Formula & Case & Method & Remark & Binding energy of occupied level 10 (counted from the highest, with levels of like energy grouped) [eV] & Binding energy of occupied level 11 (counted from the highest, with levels of like energy grouped) [eV] & Binding energy of occupied level 12 (counted from the highest, with levels of like energy grouped) [eV] & Binding energy of occupied level 13 (counted from the highest, with levels of like energy grouped) [eV] \\
\hline
gaseous SeCl(NHMe) & name: chloro(methylamido)selenium & G0W0@ωB97X-D3(BJ)//ωB97X-D3(BJ) & not checked against measurements & 20.9 & 22.9 & 25.3 & 28.7 \\